Computed values

* stepped H-terminated 4H-SiC(0001) surface with bilayer-high steps, reaction AlCH3(g) + H* → AlH(CH3)* (insertion in a surface bond) at a surface C atom at a step's edge, slab model with a 2.62 nm² lateral cell: r2SCAN+rVV10 TS distance between the Al and C atoms that become bonded 2.98 Å, TS distance between the Al and H atoms that become bonded 1.77 Å, transition-state interatomic distance of the C–H bond broken in the reaction 1.65 Å, νi(TS), lower bound 1019 cm⁻¹